Computed values

* previously adsorbate-free (110) face of InP loaded with 0.7 HCl per square nanometer, A = 1.47 nm² per surface cell: RPBE//r2SCAN+rVV10 (remark: r2SCAN+rVV10 missed its lab check on level shifts) change in vacuum level on surface modification, aligned to the potential in the slab interior 0.30 eV
* wurtzite BeO, substitutional Cu impurity at the Be site (Cu_{Be}): hybrid DFT (HSE06) (remark: less sure for a partly filled d or f shell; the host's gap may be too narrow; this method missed its lab check) donor level (+/0) above Ev 1.06 eV, donor level (+/0) below Ec 8.51 eV, acceptor level (0/-) above Ev 4.17 eV, acceptor level (0/-) below Ec 5.40 eV
* isolated system of one neutral beryllium atom and one neutral mercury atom, different orbitals for different spins, lowest state found: scalar-relativistic r2SCAN Nα − Nβ at R = 1 Å 2, Nα − Nβ at R = 1.1 Å 2, Nα − Nβ at R = 1.2 Å 2, Nα − Nβ at R = 1.3 Å 2, Nα − Nβ at R = 1.4 Å 2, Nα − Nβ at R = 1.5 Å 2
* wurtzite GaN [P6_3mc], nitrogen–gallium divacancy (V_{N}–V_{Ga}), charge +1, spin 1/2, about C1 symmetry, nucleus: Ga with 4 N at 1.93 to 1.96 Å, 1.93 Å from the atom with the most spin: DD-PBE0 on HSE06 geometries (remark: the isotropic part lacks core polarization) ⁶⁹Ga isotropic hyperfine coupling -94.0 MHz, dipolar hyperfine coupling T(⁶⁹Ga) (A∥ = A_iso + 2T) 0.85 MHz
* Mn_Cu at the (101)[010] symmetric tilt grain boundary in θ-CuAl2, most energetically favourable site, 1 impurity atom per 0.92 nm²: DFT (r2SCAN) (remark: a lower structure of the clean boundary exists) solute-to-nearest-Cu distance for the Mn solute 2.40 Å, solute-to-nearest-Al distance for the Mn solute 2.41 Å, q_Bader of the Mn solute -2.08 e, μ_Hirshfeld(Mn solute) 2.59 μB, site volume of the Mn solute from Voronoi tessellation 12.3 Å³
* the reaction NH3* + I* → NH2* + HI* on Al-terminated Al3Ti(110): rev-vdW-DF2 (remark: not checked against measurements) reaction energy for separately adsorbed reactants and products 1.05 eV
* 4H-SiC, substitutional Fe impurity at the Si site (Fe_{Si}), 4H host, 1 × 10^20 cm^-3 spin-1/2 defects of charge +1 on hexagonal silicon sites, scattering by free electrons and holes omitted: r2SCAN + T-matrix and Boltzmann transport (remark: this method missed its lab check on dopants that give free carriers; the defect's scattering is probably a little low; leaves out scattering by the defect's spin or reorientation) lattice thermal conductivity perpendicular to the c axis at room temperature 243 W m⁻¹ K⁻¹, lattice thermal conductivity along the c axis at room temperature 215 W m⁻¹ K⁻¹
* hexagonal Os [P6_3/mmc], shear displacement of 1/3[-12-10] across the (10-10) slip plane, 3% tensile strain normal to the plane, including the work done against the constant normal stress: DFT (r2SCAN) (remark: not checked against measurements; the true top may lie between two points) γus (normal and lateral relaxation) 1097 mJ/m², fractional slip displacement at the energy maximum, with lateral as well as normal relaxation 0.68
* tetragonal ordered Ge0.25Si0.75 [P-4m2], substitutional Al impurity at the Ge site (Al_{Ge}), alloy with an ordered atomic arrangement: hybrid DFT (HSE06) (remark: may be too deep; this method missed its lab check) acceptor level (0/-) above Ev 0.18 eV, acceptor level (0/-) below Ec 0.74 eV
* a 5-atom Co cluster on bare Si(100), with buckled dimers (p(2×2)), lowest heaped or upright form: r2SCAN+rVV10 (remark: an atom lies within the surface; its magnetic state differs between methods) shortest Co-Co bond length in the cluster 2.32 Å, distance to the nearest surface Si atom 2.18 Å, total Hirshfeld spin moment of the cluster 6.0 μB, cluster adhesion energy referenced to the unrelaxed gas-phase cluster in its supported shape (positive means bound) 13.37 eV
* TiN(111) slab capped by a complete O plane in place of the next N plane, with one O–H bond per three capping O atoms, surface Ti atom (bonded to 3 O, and to Cl of the adsorbate; 0.6 Å above the adsorbate-free surface's top heavy atom) beside adsorbed atomic Cl, coverage 1.08 × 10¹⁴ cm⁻²: r2SCAN ΔSCF on r2SCAN+rVV10 geometries (remark: its lab check passed, but had no case like this; an idealized termination; its calibration, in a metal, may not carry over; a bond of the surface opens) Ti 2p3/2 BE (vs. EF, one-point calibration to experiment) 455.71 eV
* zinc blende GaAs, H–Si defect pair (H_{i}–Si_{As}), charge 0, nearly C3v symmetry, atom: the defect's Si, with 1 H and 3 Ga as neighbours: DFT (r2SCAN) highest single-atom vibrational wavenumber with all other atoms frozen 395 cm^-1, middle principal Einstein frequency of the atom with the rest of the lattice held fixed 369 cm^-1, ν̃_E (softest axis, all other atoms fixed) 368 cm^-1
* amorphous Al2O3 with 7.2 F per nm², surface Al atom (bonded to F and 4 O, and to N of the adsorbate; 1.7 Å below the adsorbate-free surface's top heavy atom) beside intact adsorbed NH3, coverage 0.90 per nm²: HSE06 ΔSCF on r2SCAN+rVV10 geometries (remark: its lab check passed, but had no case like this; one small patch, and a learned potential made the glass; the surface is metastable, as it has a lower form; its calibration, in a metal, may not carry over; a bond of the surface opens) Al 2p3/2 XPS binding energy referred to the vacuum level of the surface before adsorption and calibrated to a single measured peak 81.72 eV
* reaction 6 Al3Ti(s) + Al(C2H5)3(g) → 6 TiC(s) + 19 Al(s) + 15/2 H2(g): rev-vdW-DF2 (remark: this method missed its lab check, putting depositions too far uphill) ΔE_elec of reaction -0.01 eV, free energy change of the reaction at 200 °C, 1 bar of each gas -5.24 eV, free energy change of the reaction at 300 °C, 1 bar of each gas -5.99 eV, free energy change of the reaction at 400 °C, 1 bar of each gas -6.75 eV
* Mo(110)-(2×1)-O (0.5 ML, threefold hollow sites), tetrakis(dimethylamido)hafnium adsorbed, slab cell with a surface area of 1.12 nm²: transition-state theory on r2SCAN+rVV10 (remark: not checked against measurements; the adsorbed molecule has a nearly broken bond) molecular desorption activation energy from the local Arrhenius slope at 250 °C 3.22 eV, log10(A_des / s⁻¹) for molecular desorption at 250 °C 23.9, log10 of the molecular desorption rate constant in s⁻¹ at 150 °C -14.4, log10 of the molecular desorption rate constant in s⁻¹ at 250 °C -7.1, log10 of the molecular desorption rate constant in s⁻¹ at 350 °C -2.1, log10 of the molecular desorption rate constant in s⁻¹ at 450 °C 1.4
* wurtzite GaN with Sc on 41.7% of the cation sites, with the dopants filling whole columns along c, stress-free, Ga28Sc20N48 cell, single domain: DFT (LDA) (remark: the same calculation in r2SCAN+rVV10 missed its lab check) d33 piezoelectric coefficient 18.3 pm/V, d31 piezoelectric coefficient -6.9 pm/V, d15 piezoelectric coefficient -3.5 pm/V, d33,f (clamped film, along c) 9.64 pm/V
* shorted metal-ferroelectric-metal structure of Pca2_1 Hf0.5Zr0.5O2(001) with Mo(110) as top and bottom electrodes, monodomain film of 8 cation planes, chemically ordered, abrupt contacts, mismatch taken up by straining the bcc Mo, cubic fluorite as the zero of P, top interface decorated with 1/2 extra F per cation in the topmost plane: PBEsol with a finer k-mesh on r2SCAN+rVV10 geometries (remark: not checked against measurements) ΔE (Pup state minus P_down state) -0.15 J/m^2
* interstitial H in amorphous InGaZnO4 (cooled at 3 K/ps), charge -1, with H bonded to Zn at 1.73 Å, In at 1.80 Å, and 2.49 Å from the nearest O: DFT (r2SCAN) (remark: a learned potential made the glass; this method's wavenumbers just missed their lab check) maximum harmonic vibrational wavenumber of H 1656 cm^-1, QTAIM charge of H -0.42 e
* SiH(CH3)3 on the (111) surface of iridium precovered with 7.8 CH3 species per nm², lateral cell area: 1.03 nm²: r2SCAN+rVV10//rev-vdW-DF2 (remark: the same calculation in rev-vdW-DF2 missed its lab check on clean surfaces) surface binding energy of the adsorbate, Eb (negative if bound) -0.34 eV
* the gas-phase dissociative electron attachment e⁻ + IrCp(C2Me2)(CO) → IrCp(C2Me2)⁻ + CO, C2Me2: 2-butyne: PBE0-D3(BJ)//ωB97X-D3(BJ) (remark: not checked against measurements) thermodynamic threshold energy at 0 K 1.34 eV
* amorphous SiO2 with an areal OH density of 4.1 groups/nm², reaction O-H* + O-Co(C5H5)* → (O)2Co* + CpH (later ligand exchange; following O-H* + CoCp2 → O-Co(C5H5)* + CpH; the grafted Co is bonded to one O and one OH of the surface), lateral cell area of 1.45 nm²: transition-state theory on rev-vdW-DF2//r2SCAN+rVV10 (remark: r2SCAN+rVV10 missed its lab check on barriers; a spin crossing wasn't calculated; one patch of a glass that a learned potential made; the products lie above the transition state) log10 of the rate constant in s⁻¹ at 100 °C -5.5, log10 of the rate constant in s⁻¹ at 200 °C -1.6, log10 of the rate constant in s⁻¹ at 300 °C 1.0, log10 of the rate constant in s⁻¹ at 400 °C 2.8
* Ni_3 on single-layer MoS2, most stable three-dimensional or standing geometry: r2SCAN+rVV10 shortest Ni-Ni bond length in the cluster 2.34 Å, distance to the nearest surface S atom 2.09 Å, net Bader charge of the cluster 0.70 e, total Hirshfeld spin moment of the cluster 2.0 μB, cluster adhesion energy referenced to the unrelaxed gas-phase cluster in its supported shape (positive means bound) 5.00 eV
* In2O3 in the amorphous state, H on metal at interstitial H (charge -1): LAK on r2SCAN geometries (remark: such values missed their lab check, which had only other elements; a learned potential made the glass; some sites include a lasting rearrangement of the glass; most sites probably have a lower form) arithmetic mean of the ²H C_Q magnitudes at 16 sites 0.054 MHz, magnitude of the ²H NQCC C_Q, lowest of 16 sites 0.026 MHz, ²H quadrupole coupling e²qQ/h (C_Q), largest magnitude among 16 sites 0.087 MHz, standard deviation (1σ) of the magnitude of the ²H quadrupolar coupling constant C_Q over 16 sites 0.018 MHz
* 5-atom Rh nanocluster on ML h-BN, unreacted adsorbed state: rev-vdW-DF2 (remark: the same calculation in r2SCAN+rVV10 missed its lab check) energy of the heaped or upright form less the flat-lying form -2.19 eV
* GaCl3 on bare C54-phase TiSi2(001), coverage 0.64 per nm², reacted: split into Ga (on Si) and 3 × Cl (on Ti), 3 Ga-Cl bonds opened: r2SCAN+rVV10 (remark: not checked against measurements; the thin slab distorts; counts from the monomer, though the vapour can be largely dimers; the surface is metastable, as it has a lower form; other products may be lower) reaction energy for chemisorption from the gas, with reaction at the surface (negative = exothermic) -4.20 eV
* bare Ru(0001), C atom (in C14H17Ru; bonded to 3 H and C) of the adsorbed product of the step Ru(EtCp)2 → C14H17Ru* + H* (Ru(EtCp)2 dissociates at a C-H bond of an ethyl's CH3), coverage 0.99 per nm²: r2SCAN+rVV10 (remark: the product may have lower forms) carbon–hydrogen bond length 1.09 Å, bond length d(C-C) 1.52 Å, vertical position with respect to the top non-H surface atom prior to adsorption 5.3 Å
* orthorhombic IrSi [Pnma], freestanding 0.58-nm-diameter nanowire oriented along the [010] direction, modeled as a periodic Ir3Si3 cell of 6 atoms: RPBE on rescaled r2SCAN geometries (remark: not checked against measurements) energy per atom relative to the bulk crystal at 0 K 1.144 eV per atom, energy relative to bulk, normalised to the nominal surface area (T = 0 K) 1.83 J/m^2
* substrate-free HfO2 film 6 cation layers thick, cut parallel to the (101) plane of the tetragonal P42/nmc crystal, indexed with a = 3.6 Å, b = 3.6 Å, c = 5.2 Å, clean slab, 2 Hf replaced by Al in the middle layers, with 1 O vacancy, per 45 Å² cell: r2SCAN on r2SCAN+rVV10 geometries (remark: not checked against measurements; the doped film is only metastable) energy to dissolve Al from α-alumina, with the displaced host cations forming monoclinic HfO2 1.099 eV per Al, absolute change on doping in the vacuum-level difference between the two faces 0.10 eV
* cubic Rh [Fm-3m], sheared along [11-2] on the (111) plane with hydrostatic pressure held at 8 GPa, remaining stresses relaxed, stress and strain referenced to the hydrostatically compressed crystal: DFT (PBEsol) shear force per unit deformed area at 1.4% shear strain 2.27 GPa, shear force per unit deformed area at 3.5% shear strain 5.49 GPa, shear force per unit deformed area at 7% shear strain 10.1 GPa, shear force per unit deformed area at 10.5% shear strain 13.4 GPa, shear force per unit deformed area at 12.2% shear strain 14.4 GPa, shear force per unit deformed area at 14% shear strain 14.9 GPa
* tetragonal (P42/nmc) ZrO2 co-doped with Al on 12.5% and Ge on 6.25% of the cation sites, with compensating vacancies on 3.12% of the O sites, fully relaxed, single Zr26Al4Ge2O62 SQS: HSE06 on r2SCAN+rVV10 geometries (remark: not checked against measurements; the polar phase is strongly distorted; the tetragonal cell is distorted, and is tetragonal only on average) highest occupied state relative to that of the ferroelectric Pca2_1 phase (anion alignment) 0.00 eV, CBM position referenced to the CBM of the polar Pca21 phase, using anion alignment 0.09 eV
* Mo(HF)(NH)F5 adsorbed on Mo/N-terminated β-Mo2N(001): rev-vdW-DF2 (remark: a bond is so stretched that an adsorbate may be little more than its pieces; some starts fell apart, so it may be short-lived) Bader net charge Q_ads -1.59 e, change in work function due to adsorption of one adsorbate per 1.08 nm² 0.97 eV, upper end of the adsorbate's harmonic vibrational spectrum 3515 cm^-1
* SiH4 adsorbed on hydroxylated wurtzite ZnO(0001), with 5.6 bridging OH per nm², coverage 0.92 per nm², intact: r2SCAN+rVV10 (remark: the slab has an unscreened polarization field; at best metastable, as a reacted form is lower in r2SCAN+rVV10; a bond of the surface opens) adsorption-induced deformation energy of the surface 1.77 eV, adsorbate deformation energy 2.40 eV, interaction energy (E_int) of the distorted fragments, adsorbate and surface -5.03 eV, nonlocal correlation contribution to the adsorption energy (dispersion) -0.19 eV, ΔE_ZPE on adsorption 0.07 eV, highest normal-mode wavenumber of the adsorbate in the harmonic approximation 2131 cm^-1